First-principles data

At the HSE06 on r2SCAN+rVV10 geometries level, a freestanding ZrO<sub>2</sub> membrane with (110) faces and 6 cation layers, derived from the tetragonal P42/nmc polymorph (indexed on a 3.6 × 3.6 × 5.2 Å cell, with 1 HF taken up on each face per 26 Å² cell) (remark: this method missed its lab check; it may have no barrier to the lower form; sensitive to the arrangement of H; only metastable; the k-mesh can miss a band edge) shows an E<sub>vac</sub> − E<sub>VBM</sub>(bulk) averaged over both surfaces of 8.81 eV.
At the one-shot HSE06 on r2SCAN+rVV10 orbitals and geometries level, a substrate-free Hf<sub>0.5</sub>Zr<sub>0.5</sub>O<sub>2</sub> film 6 cation layers thick, cut parallel to the (001) plane of the monoclinic P21/c crystal (Hf and Zr in alternate planes, with 1 × (3 O replaced by 2 N) on each face per 27 Å² cell) (remark: not checked against measurements; the k-mesh can miss a band edge) shows an ionization potential (IP) at the face with the higher vacuum level of 7.09 eV, an ionization potential (IP) at the face with the lower vacuum level of 7.02 eV, an electron affinity of the surface with the higher vacuum level of 3.01 eV, an electron affinity (EA) on the lower-vacuum-level side of 2.93 eV and a computed band gap E<sub>g</sub> (counting any surface states) of 4.08 eV.
According to one-shot HSE06 on r2SCAN+rVV10 orbitals and geometries, a slab model of the orthorhombic Pca21 HfO<sub>2</sub> (101) surface (free-standing, 8 cation layers) (polar axis c, 1×2 cell, with 1 × (O²⁻ added on the positive face and O²⁻ taken off on the negative face) per 73 Å² cell) (remark: this method missed its lab check; the k-mesh can miss a band edge) has an ionization energy (IE) from the bulk VBM at the face with positive polarization charge of 7.93 eV and an ionization energy from the bulk VBM at the negative polar surface of 7.30 eV.
According to r2SCAN+rVV10, a free-standing TiO<sub>2</sub>(001) thin film (rutile, P42/mnm, 9 cation layers) (bare) (remark: the same calculation in HSE06 missed its lab check; the k-mesh can miss a band edge) has an E<sub>vac</sub> − E<sub>VBM</sub>(bulk) averaged over both surfaces of 5.86 eV.
According to one-shot HSE06 on r2SCAN+rVV10 orbitals and geometries, a free-standing (0001) film of 8 cation layers cut from α (corundum, R-3c) Al2O3 (indexed on a 4.8 × 4.8 × 13.0 Å cell, with 1 × (O added as a peroxide) on each face per 20 Å² cell) (remark: not checked against measurements; the k-mesh can miss a band edge) has an IP (average of both sides) of 8.10 eV, an electron affinity averaged over both surfaces of 2.13 eV and a computed band gap E<sub>g</sub> (counting any surface states) of 5.98 eV.
According to r2SCAN+rVV10, a free-standing (100) film of 10 cation layers cut from rutile (P42/mnm) SnO2 (bare) (remark: not checked against measurements; the k-mesh can miss a band edge) has an IP (average of both sides) of 8.39 eV, an electron affinity averaged over both surfaces of 6.46 eV and a computed band gap E<sub>g</sub> (counting any surface states) of 1.93 eV.
At the r2SCAN+rVV10 level, a freestanding HfO<sub>2</sub> membrane with (101) faces and 6 cation layers, derived from the tetragonal P42/nmc polymorph (indexed on a 3.6 × 3.6 × 5.2 Å cell, bare, doped with 2 Al for Hf and 1 O vacancy per 45 Å² cell, dopants in the outermost cation layer) (remark: not checked against measurements; the doped film is only metastable; the k-mesh can miss a band edge) shows a dopant-side surface ionization potential of 7.27 eV, an energy from the valence band maximum to the vacuum level at the far face of 7.13 eV, an E<sub>vac</sub> − E<sub>CBM</sub> at the surface near the dopants of 2.51 eV, an electron affinity χ on the far side of the film of 2.37 eV and a computed band gap E<sub>g</sub> (counting any surface states) of 4.77 eV.
At the r2SCAN+rVV10 level, a free-standing rock-salt (Fm-3m) ZnO(100) slab with 6 cation layers (bare) (remark: not checked against measurements; the k-mesh can miss a band edge) shows an IP (average of both sides) of 5.25 eV, an electron affinity averaged over both surfaces of 3.88 eV and a computed band gap E<sub>g</sub> (counting any surface states) of 1.37 eV.
According to r2SCAN+rVV10, a wurtzite AlN (10-10) slab model (space group P63mc, 8 cation layers, no substrate) (bare) (remark: the same calculation in HSE06 missed its lab check; the k-mesh can miss a band edge) has an E<sub>vac</sub> − E<sub>VBM</sub>(bulk) averaged over both surfaces of 6.25 eV.